DD-RSH-CAM predicts that Zn on C's site in 4H-SiC (P63mc) (on the 2b site with 4 Si neighbours at a mean 1.88 Å) has a distance from the Zn atom to its nearest neighbour, C (charge +4) of 2.14 Å, a displacement of the Zn atom from the lattice site (charge +4) of 1.31 Å, a distance from the Zn atom to its nearest neighbour, Si (charge +3) of 2.23 Å, a displacement of the Zn atom from the lattice site (charge +3) of 0.14 Å, a distance from the Zn atom to its nearest neighbour, Si (charge +2) of 2.23 Å and a displacement of the Zn atom from the lattice site (charge +2) of 0.10 Å.